DFT results

| Crystal | Symmetry | Case | Functional | Remark | ⁶⁹Ga quadrupole coupling constant [MHz] | Quadrupolar asymmetry parameter η_Q | N↑ − N↓ in the atom's Voronoi cell [electrons] | N_s↑ − N_s↓ in the atom's PAW sphere [electrons] | net p-electron spin within the atom's projector augmented-wave sphere [electrons] | d-orbital spin population in the atom's PAW sphere [electrons] |
|---|---|---|---|---|---|---|---|---|---|---|
| wurtzite gallium mononitride | P6₃mc | nitrogen–gallium divacancy, charge +2, spin 1, about Cs symmetry, nucleus: Ga with 4 N at 1.89 to 1.98 Å, 3.29 Å from the atom with the most spin, mean of 2 alike | HSE06 | - | -20.9 | 0.23 | -0.002 | -0.001 | -0.001 | 0.001 |
| beta-gallium sesquioxide | C2/m | As substituting for O, charge +2, spin 1/2, on the O site with 3 Ga at a mean 1.91 Å, about C1 symmetry, nucleus: Ga with 3 O at 1.80 to 1.84 Å and 1 As at 2.31 Å, 2.31 Å from the atom with the most spin | HSE06 | this charge is never the stable one | 22.5 | 0.56 | 0.005 | -0.003 | -0.004 | 0.003 |